First-principles data

r²SCAN+U run on Mg3MnO4 in Pm-3m finished: number of electrons in occupied 3d states per Mn atom = 5.2, mean energy of the filled manganese 3d states measured from the valence band edge = -2.45 eV, number of electrons in occupied 2p states per O atom = 5.5, mean energy of the filled oxygen 2p states measured from the valence band edge = -4.19 eV
r²SCAN+rVV10 run on C10H16CoN2O4S4 in P2_1/c finished: conduction-band effective mass = 23.00 m₀